First-principles data

1. Ce3In (space group Pm-3m): r2SCAN meta-GGA L* (CIELAB colour) 83, CIELAB a* (+ red, − green) 1, CIELAB b* 5, CIELAB chroma C* 5
2. CaMgP2O7 (calcium magnesium pyrophosphate) (space group P-1): r²SCAN shifted to the HSE06 gap n (λ = 589 nm, E at 24° to c) 1.63, index of refraction at 589 nm along a principal axis tilted 23° from a 1.64, principal refractive index at 589 nm (11° from b) 1.65
3. Ba3GeI2 (space group Fddd): r²SCAN+rVV10 modulus of rigidity 12.6 GPa, modulus of elasticity 31.8 GPa, lateral contraction ratio ν 0.26, ρ_calc 4.71 g/cm^3, bulk modulus B 22.4 GPa, elastic anisotropy (universal index) 1.1
4. CaNi5In7 (space group Imm2): r2SCAN meta-GGA n(Ni 3d) per atom summed over filled states 8.9, occupied Ni 3d band center relative to the Fermi level -1.62 eV, n(In 5s) per atom summed over filled states 1.1, occupied In 5s band center relative to the Fermi level -5.94 eV, n(In 5p) per atom summed over filled states 2.3, occupied In 5p band center relative to the Fermi level -3.55 eV
5. Rb3ScCl6 (space group Fm-3m): r²SCAN+rVV10 shifted to the HSE06 gap energy at which direct absorption first reaches 10 per micrometre 6.09 eV, direct absorption coefficient at 589 nm 0.00 per μm, maximum theoretical PV efficiency for a 0.5-micrometer-thick absorber (direct absorption only) 0.0 %
6. C18H16CuNa2O16 (space group P-1): r²SCAN+rVV10 calculated minimum direct energy gap 2.21 eV
7. Sc2V2O7 (space group P-1): r²SCAN+U enthalpy of formation -3.1 eV atom⁻¹
8. Sc3Hf3NbN8 (space group R-3m): r2SCAN meta-GGA (remark: metallic, and in good metals electrons carry most of the heat) Pugh ratio (K/G) 1.34, longitudinal acoustic velocity 7.40 km/s, sound velocity vT (shear mode) 4.53 km/s, mean sound velocity vm 5.00 km/s, Debye characteristic temperature 650 K, minimum lattice thermal conductivity 1.7 W/(m K)
9. In2Te3 (space group P61): r²SCAN+rVV10 hole effective mass mh* in the (001) plane 1.3 m0, c-axis hole effective mass 1.1 m0; vs measured: In2Te3 (F-43m): hole mass = 1.23 m_e (300 K); In2Te3 (α, F-43m): hole mass = 1.23 m_e
10. FeSnF4 (space group C2/c): r²SCAN+U first-neighbor distance r(Fe–F) 1.98 Å, first-neighbor distance r(Sn–F) 2.15 Å
11. FePt5Cu4 (space group P4/mmm): r2SCAN meta-GGA ρλ along the worst axis 58.2 ×10⁻¹⁶ Ω m²
12. NiPt2 (space group Cmcm): r2SCAN meta-GGA ρ_calc 17.8 g/cm^3
13. LaAuAl4 (space group Cmcm): r2SCAN meta-GGA unscreened Drude ħω_p 4.05 eV, minimum Drude plasma frequency over polarization directions 3.79 eV, lowest plasmon excitation energy 13.93 eV, Q_LSP (−ε′/ε″) at 633 nm 0.15, percentage of solar radiation absorbed by an opaque slab 36 %, VLT (10 nm film) 17 %
14. Gd3Si6N11 (space group P4bm): r2SCAN meta-GGA first-neighbor distance r(Si–N) 1.68 Å, first-neighbor distance r(Gd–N) 2.38 Å
15. Lu15YO24 (space group C2): r2SCAN meta-GGA n(Lu 5d) per atom summed over filled states 1.2, VBM-referenced center of mass of the occupied Lu 5d partial DOS -2.60 eV, n(Lu 4f) per atom summed over filled states 14, VBM-referenced center of mass of the occupied Lu 4f partial DOS -1.64 eV, n(Y 4d) per atom summed over filled states 1.2, VBM-referenced center of mass of the occupied Y 4d partial DOS -2.56 eV
16. Rb3Ce2AcTe6 (space group C2/m): r²SCAN+rVV10 shifted to the HSE06 gap refractive index n for 589 nm light polarised normal to (001) 2.21, nb(589 nm) 2.35, refractive index along the a axis at 589 nm 2.35